| Compound | Space group | Method | Remark | Result |
|---|---|---|---|---|
| I41/amd Mo2N(101) on Fm-3m CdF2(111) | - | r²SCAN+rVV10 | - | shortest distance across 2.07 Å; interface dipole -0.815 eV |
| Hf6RuSb2 | P-62m | r2SCAN | - | mass that the first step takes up as Mg 0.9 % |
| In (101) on top of CuScS₂ (112̄0), lattice match 2 | - | r²SCAN+rVV10 with HSE06 band edges | this method failed a lab check: a barrier's change between two metals on one substrate | electron barrier 0.667 eV; hole barrier 1.18 eV |
| NiTe₂/single-layer MoS₂ junction | - | r²SCAN+rVV10 | - | unrelaxed work of separation 0.301 J/m²; spacing 3.46 Å; work function of the contact 4.66 eV; change of vacuum level on adding the sheet 0.116 eV |
| CTa₂Ti | P4/nmm, #129 | PBEsol | - | net moment 0.0 μB per atom |
| NaBr (100)/AgInSe₂ (101) heterojunction, lattice match 2 | - | r²SCAN+rVV10 with HSE06 band edges | - | valence offset (film less substrate) -1.79 eV; conduction offset (film less substrate) 2.67 eV |
| Ho (0001) on top of Sr₃As₄ (010) | - | r²SCAN+rVV10 with HSE06 band edges | this method failed a lab check: a barrier's change between two metals on one substrate; 4f levels left out | electron barrier 0.530 eV; hole barrier 0.600 eV |
| Rh2Si on InP(110) | - | r²SCAN with HSE06 band edges | this method failed a lab check: a barrier's change between two contacts on one III–V crystal; this method failed a lab check: a barrier's change between two nitrides or other such compounds on Si or Ge | electron barrier 0.163 eV; hole barrier 1.17 eV |
| InAs/In₀.₆₈₇₅Al₀.₃₁₂₅As₀.₁₈₇₅Sb₀.₈₁₂₅, (001) orientation, at the in-plane lattice constant of GaSb | - | HSE06 + SOC | - | electron barrier from the first layer into the second 0.868 eV; hole barrier from the first layer into the second -0.543 eV; calculated first layer's gap 0.263 eV; calculated second layer's gap 0.587 eV |
| interface between NiPt and a-ZrO₂ | - | r2SCAN | a learned potential made the glass | work function of the parted electrode 4.81 eV; unrelaxed work of separation 1.80 J/m² |
| LaZn (110) on top of AlN (112̄0) | - | r²SCAN+rVV10 with HSE06 band edges | this method failed a lab check: a barrier's change between two metals on one substrate | electron barrier 2.72 eV; hole barrier 2.92 eV |
| cubic ZnS (110) on Cu₂ZnGeS₄ (001), lattice match 3 | - | r²SCAN+rVV10 | - | work of separation 0.462 J/m²; shortest distance across 2.23 Å; interface dipole -0.0687 eV |
| Pb(111) on MgF2(110) (rutile structure) | - | r²SCAN+rVV10 with HSE06 band edges | - | electron barrier 2.28 eV |
| Mo (110) on TaN (001) (rock salt structure) | - | r²SCAN+rVV10 | - | contact angle 83.5 degrees; spacing 2.10 Å |
| Ba₂PdF₆ (100) on PrOCl (001) | - | r²SCAN+rVV10 | - | work of separation 1.02 J/m²; shortest distance across 2.41 Å; interface dipole -1.44 eV |
| LaS (100) on CuAl₂ (110) | - | r²SCAN+rVV10 | - | work of separation 1.68 J/m²; shortest distance across 2.49 Å; contact potential -2.41 eV |
| Pm-3m Ti3AlN(111) on P63mc ZnO(11-20) | - | r²SCAN+rVV10 | - | shortest distance across 1.82 Å; interface dipole 0.0233 eV |
| Fm-3m Ca(111) on P63/mmc Hf2S(10-12), fit 4 | - | r²SCAN+rVV10 | - | work of separation 1.89 J/m²; shortest distance across 3.05 Å; contact potential -0.707 eV |
| Zn₂SiO₄ (112̄0)/TeO₃ (112̄0) heterojunction | - | r²SCAN+rVV10 with HSE06 band edges | - | valence offset (film less substrate) 1.77 eV; conduction offset (film less substrate) 3.47 eV |
| La₃N₆Ta₂ | I4/mmm, #139 | r2SCAN | - | shear modulus 91 GPa; Young's modulus 231 GPa |
| PbClF (001) on GaAs (100) | - | r²SCAN+rVV10 | - | work of separation 0.495 J/m²; shortest distance across 2.81 Å; interface dipole -0.179 eV |
| IrO₂ (110)/single-layer GaSe junction | - | r²SCAN+rVV10 with HSE06 band edges | this method failed a lab check: a barrier's change between two contacts, against spectra | electron barrier 2.32 eV; hole barrier 0.671 eV |
| Ag (111) on MgCO₃ (101̄4) (calcite type) | - | r²SCAN+rVV10 | this method failed a lab check: a work of adhesion's change between two substrates | work of separation 0.430 J/m²; work of adhesion (at most twice the metal's surface energy) 0.431 J/m²; contact angle 131 degrees |
| I4/mcm Ni2B(101) on P63mc GaN(10-10) | - | r²SCAN+rVV10 | this method failed a lab check: work of separation | work of separation 2.51 J/m² |